r2SCAN gives Pd2AuCu2 (C2/m) a shortest distance between two atoms of 2.596 Å. HISS+SOC predicts that a thin (010)-oriented layer of Ca2PdAu (about 9 Å thick (on the ordered crystal's own axes), with Zn for the outermost Au) has a theoretical band gap of 0.0 eV.